First-principles data

Fe incorporated on the vanadium sublattice (Fe<sub>V</sub>) in tetragonal VMoO<sub>5</sub> (P4/n, tetragonal) (substitution level 1/4) was studied in revPBE0 (remark: doubtful), where its theoretical widest band gap in the vicinity of the Fermi level equals 2.449 eV. Experimentally, undoped VMoO5 (P4/n) has an optical gap of 0.9 eV (direct allowed plot, lower of two edges, photoacoustic spectroscopy).
Vanadium incorporated on the Ni sublattice in ilmenite-type NiTiO<sub>3</sub> (substitution level 1/8) was studied in PBEsol (remark: doubtful: the moment doesn't fit the electron count, so bands are partly filled on this k-mesh), where its theoretical widest band gap in the vicinity of the Fermi level equals 0.584 eV and its theoretical energy gap between occupied and unoccupied states equals 0.000 eV.